Calculated properties

Crystal & System & Method & Remark & ²H quadrupole coupling constant C_Q [MHz] & EFG tensor asymmetry \\
\hline
amorphous multicomponent oxide with In, Ga and Zn cations in a mole ratio of 10:1:1 & H atom (of a hydroxyl; nearest O at 1.002 and 1.64 Å; its O has In at 2.12 Å (which has 6 O), In at 2.27 Å (5 O), In at 2.31 Å (6 O)) at interstitial H (charge +1; as a hydroxyl; nearest metals In at 2.7 Å, In at 2.7 Å, In at 2.8 Å, In at 2.8 Å and In at 2.9 Å) & r2SCAN & such values missed their lab check, which had only other elements; a learned potential made the glass & 0.187 & 0.02 \\